With ωB97X-D3(BJ), we obtain for gaseous IrOI2 (name: diiodooxoiridium) a Hirshfeld charge on the Ir atom of 0.23 e, a Hirshfeld charge on the O atom of -0.17 e, a Hirshfeld charge on each I atom of -0.03 e, a Hirshfeld spin population on the Ir atom of 0.58, a Hirshfeld spin population on the O atom of 0.38 and a Hirshfeld spin population on each I atom of 0.02.
Calculations on gaseous IrF3⁺ (doublet, cation of: iridium trifluoride) with ωB97X-D3(BJ) (remark: a ground state's spin is unsure) yield a Hirshfeld charge on the Ir atom of 1.09 e, a Hirshfeld charge on each F atom of -0.03 e, a Hirshfeld spin population on the Ir atom of 0.97 and a Hirshfeld spin population on each F atom of 0.01.
Calculations on gaseous IrCp(CO)(CNMe)⁻ (doublet, anion of: carbonyl(cyclopentadienyl)(methyl isocyanide)iridium) with ωB97X-D3(BJ) (remark: the ion is at best metastable) yield a Hirshfeld charge on the Ir atom of 0.02 e, a Hirshfeld charge on the cyclopentadienyl ligand of -0.35 e, a Hirshfeld charge on the carbonyl ligand of -0.25 e, a Hirshfeld charge on the methyl isocyanide ligand of -0.41 e, a Hirshfeld spin population on the Ir atom of 0.20 and a Hirshfeld spin population on the cyclopentadienyl ligand of 0.12.
Calculations on gaseous Ir(C5Me5)(CO)2 (name: dicarbonyl(pentamethylcyclopentadienyl)iridium) with ωB97X-D3(BJ) yield a Hirshfeld charge on the Ir atom of 0.04 e, a Hirshfeld charge on the pentamethylcyclopentadienyl ligand of 0.10 e and a Hirshfeld charge on each carbonyl ligand of -0.07 e.
Calculations on gaseous Ir(allyl)(CO) (name: (allyl)(carbonyl)iridium) with ωB97X-D3(BJ) yield a Hirshfeld charge on the Ir atom of 0.09 e, a Hirshfeld charge on the allyl ligand of -0.01 e and a Hirshfeld charge on the carbonyl ligand of -0.08 e.
With ωB97X-D3(BJ), we obtain for gaseous IrMeF3 (name: trifluoro(methyl)iridium) (remark: a ground state's spin is unsure) a Hirshfeld charge on the Ir atom of 0.60 e, a Hirshfeld charge on the methyl ligand of 0.00 e, a least positive Hirshfeld charge on one F atom of -0.24 e, a most positive Hirshfeld charge on one F atom of -0.18 e, a Hirshfeld spin population on the Ir atom of 2.16 and a Hirshfeld spin population on the methyl ligand of 0.15.
Calculations on gaseous Ir(OAc) (name: (acetato)iridium) with ωB97X-D3(BJ) (remark: a ground state's spin is unsure) yield a Hirshfeld charge on the Ir atom of 0.21 e, a Hirshfeld charge on the acetato ligand of -0.21 e, a Hirshfeld spin population on the Ir atom of 1.84 and a Hirshfeld spin population on the acetato ligand of 0.16.
Calculations on gaseous IrCl2(NH2)⁺ (doublet, cation of: amidodichloroiridium) with ωB97X-D3(BJ) yield a Hirshfeld charge on the Ir atom of 0.48 e, a Hirshfeld charge on each Cl atom of 0.11 e, a Hirshfeld charge on the amido ligand of 0.30 e, a Hirshfeld spin population on the Ir atom of 0.69, a Hirshfeld spin population on each Cl atom of 0.18 and a Hirshfeld spin population on the amido ligand of -0.04.
With ωB97X-D3(BJ), we obtain for gaseous IrCl2Br2 (name: dibromodichloroiridium) (remark: a ground state's spin is unsure) a Hirshfeld charge on the Ir atom of 0.32 e, a Hirshfeld charge on each Cl atom of -0.14 e, a Hirshfeld charge on each Br atom of -0.03 e, a Hirshfeld spin population on the Ir atom of 0.62, a Hirshfeld spin population on each Cl atom of 0.14 and a Hirshfeld spin population on each Br atom of 0.05.
Calculations on gaseous IrCp(CO)(PF3) (name: carbonyl(cyclopentadienyl)(trifluorophosphine)iridium) with ωB97X-D3(BJ) yield a Hirshfeld charge on the Ir atom of -0.03 e, a Hirshfeld charge on the cyclopentadienyl ligand of 0.07 e, a Hirshfeld charge on the carbonyl ligand of -0.05 e and a Hirshfeld charge on the trifluorophosphine ligand of 0.01 e.
With ωB97X-D3(BJ), we obtain for gaseous IrOF3⁺ (doublet, cation of: trifluorooxoiridium) a Hirshfeld charge on the Ir atom of 1.12 e, a Hirshfeld charge on the O atom of 0.03 e, a Hirshfeld charge on each F atom of -0.05 e, a Hirshfeld spin population on the Ir atom of 0.51, a Hirshfeld spin population on the O atom of 0.37 and a lowest Hirshfeld spin population on one F atom of 0.04.
Calculations on gaseous IrO2H⁻ (doublet, anion of: hydridodioxoiridium) with ωB97X-D3(BJ) yield a Hirshfeld charge on the Ir atom of 0.01 e, a Hirshfeld charge on each O atom of -0.46 e, a Hirshfeld charge on the H atom of -0.09 e, a Hirshfeld spin population on the Ir atom of 0.57, a Hirshfeld spin population on each O atom of 0.22 and a Hirshfeld spin population on the H atom of -0.01.
With ωB97X-D3(BJ), we obtain for gaseous IrMe(CO)4 (name: tetracarbonyl(methyl)iridium) a Hirshfeld charge on the Ir atom of 0.04 e, a Hirshfeld charge on the methyl ligand of -0.12 e, a least positive Hirshfeld charge on one carbonyl ligand of 0.01 e and a most positive Hirshfeld charge on one carbonyl ligand of 0.04 e.
Calculations on gaseous IrCl3(OH)⁻ (triplet, anion of: trichloro(hydroxo)iridium) with ωB97X-D3(BJ) yield a Hirshfeld charge on the Ir atom of 0.20 e, a least positive Hirshfeld charge on one Cl atom of -0.35 e, a most positive Hirshfeld charge on one Cl atom of -0.30 e, a Hirshfeld charge on the hydroxo ligand of -0.24 e, a Hirshfeld spin population on the Ir atom of 1.50 and a lowest Hirshfeld spin population on one Cl atom of 0.09.
Calculations on gaseous Ir(Me-amd)2⁻ (singlet, anion of: bis(N,N'-dimethylacetamidinato)iridium) with ωB97X-D3(BJ) (remark: more diffuse functions might bind the anion more) yield a Hirshfeld charge on the Ir atom of -0.15 e and a Hirshfeld charge on each N,N'-dimethylacetamidinato ligand of -0.43 e.
With ωB97X-D3(BJ), we obtain for gaseous Ir(MeCp)(C4H6)⁻ (doublet, rearranged, anion of: (butadiene)(methylcyclopentadienyl)iridium) (remark: the ion is at best metastable) a Hirshfeld charge on the Ir atom of 0.02 e and a Hirshfeld spin population on the Ir atom of 0.72.
With ωB97X-D3(BJ), we obtain for gaseous IrF3(NH2)⁺ (triplet, cation of: amidotrifluoroiridium) (remark: a ground state's spin is unsure) a Hirshfeld charge on the Ir atom of 0.81 e, a least positive Hirshfeld charge on one F atom of -0.10 e, a most positive Hirshfeld charge on one F atom of -0.07 e, a Hirshfeld charge on the amido ligand of 0.46 e, a Hirshfeld spin population on the Ir atom of 1.80 and a Hirshfeld spin population on each F atom of 0.27.
Calculations on gaseous IrCp(C2Me2)⁻ (doublet, anion of: (2-butyne)(cyclopentadienyl)iridium) with ωB97X-D3(BJ) yield a Hirshfeld charge on the Ir atom of -0.04 e, a Hirshfeld charge on the cyclopentadienyl ligand of -0.50 e, a Hirshfeld charge on the 2-butyne ligand of -0.46 e, a Hirshfeld spin population on the Ir atom of 0.68, a Hirshfeld spin population on the cyclopentadienyl ligand of 0.16 and a Hirshfeld spin population on the 2-butyne ligand of 0.15.
Calculations on gaseous IrCp(CO)(N2)⁺ (doublet, cation of: carbonyl(cyclopentadienyl)(dinitrogen)iridium) with ωB97X-D3(BJ) yield a Hirshfeld charge on the Ir atom of 0.23 e, a Hirshfeld charge on the cyclopentadienyl ligand of 0.45 e, a Hirshfeld charge on the carbonyl ligand of 0.14 e, a Hirshfeld charge on the dinitrogen ligand of 0.17 e, a Hirshfeld spin population on the Ir atom of 0.54 and a Hirshfeld spin population on the cyclopentadienyl ligand of 0.29.
Calculations on gaseous IrH(CO)3⁺ (doublet, cation of: tricarbonylhydridoiridium) with ωB97X-D3(BJ) yield a Hirshfeld charge on the Ir atom of 0.34 e, a Hirshfeld charge on the H atom of -0.01 e, a least positive Hirshfeld charge on one carbonyl ligand of 0.20 e, a most positive Hirshfeld charge on one carbonyl ligand of 0.23 e, a Hirshfeld spin population on the Ir atom of 0.97 and a Hirshfeld spin population on the H atom of 0.00.
With ωB97X-D3(BJ), we obtain for gaseous IrCp(py)⁺ (doublet, rearranged, cation of: (cyclopentadienyl)(pyridine)iridium) a Hirshfeld charge on the Ir atom of 0.26 e and a Hirshfeld spin population on the Ir atom of 0.41.
Calculations on gaseous Ir(CO)3(NO) (name: tricarbonyl(nitrosyl)iridium) with ωB97X-D3(BJ) yield a Hirshfeld charge on the Ir atom of 0.05 e, a Hirshfeld charge on each carbonyl ligand of 0.01 e and a Hirshfeld charge on the nitrosyl ligand of -0.07 e.
With ωB97X-D3(BJ), we obtain for gaseous Ir(hfac)(CO)2⁻ (doublet, anion of: dicarbonyl(hexafluoroacetylacetonato)iridium) a Hirshfeld charge on the Ir atom of 0.13 e, a Hirshfeld charge on the hexafluoroacetylacetonato ligand of -0.97 e, a Hirshfeld charge on each carbonyl ligand of -0.08 e, a Hirshfeld spin population on the Ir atom of 0.01, a Hirshfeld spin population on the hexafluoroacetylacetonato ligand of 0.98 and a Hirshfeld spin population on each carbonyl ligand of 0.01.
With ωB97X-D3(BJ), we obtain for gaseous IrCl2(OH) (name: dichloro(hydroxo)iridium) (remark: a ground state's spin is unsure) a Hirshfeld charge on the Ir atom of 0.27 e, a Hirshfeld charge on each Cl atom of -0.12 e and a Hirshfeld charge on the hydroxo ligand of -0.03 e.